## elemental silicon-I, Nb_Si, charge 0, spin 1/2, about D2d symmetry, nucleus: Si with 4 Si at 2.35 to 2.36 Å, 3.84 Å from the atom with the most spin, mean of 4 alike
hybrid DFT (HSE06) results
remark: the isotropic part lacks core polarization
isotropic ²⁹Si hyperfine coupling a: -1.50 MHz
axial ²⁹Si hyperfine coupling b (A∥ = a + 2b): 0.15 MHz